Computed values

Formula	Symmetry	System	Theory	Surface energy [J/m2]	experimental value
RbAlGe	P4/nmm	(001) surface	r²SCAN	0.06	-
hexagonal NiLiN (112̄0) surface	P6̄m2	treated as non-magnetic	r²SCAN+rVV10	0.24	-
ZrTiO4	I-4m2	(112) surface	r²SCAN	1.08	-
4H-PbI₂ (0001) surface	P6₃mc	-	r²SCAN+rVV10	0.09	-
hexagonal Ga₃Ta₅ (112̄2) surface	P6₃/mcm	-	r²SCAN	2.12	-
bcc V (110) surface	-	-	r²SCAN	2.65	V (bcc, Im-3m): mean surface energy 2.5 J/m²
trigonal Al₂LaGe₂ (101̄1) surface	P3̄m1	-	GGA-PBE	0.63	-
orthorhombic CdPt₂Sr₂ (001) surface	Immm	-	r²SCAN	0.72	-
rhombohedral Rh₃Ac₂Li (011̄2) surface	R3̄m	-	r²SCAN	0.94	-
tetragonal Rh₂SrP₂ (001) surface	I4/mmm	alternative termination	r²SCAN	0.84	-
Heusler SnZrRh₂ (111) surface	-	-	r²SCAN	1.53	-
trigonal AlAcN₂ (112̄2) surface	P3₁21	-	r²SCAN+rVV10	1.87	-